Calculated properties

When O3 adsorbed on Ir(111) precovered with 1.9 (EtCp) per nm² (1.61 nm² cell) is calculated with rev-vdW-DF2 (remark: includes a transfer of charge that depends on the cell, and is probably overstated; an adsorbed state may be short-lived; only a state on top of the layer, and a chemisorbed one may have been missed; it may split as it lands), the longest O-O bond length within the adsorbate is 1.32 Å.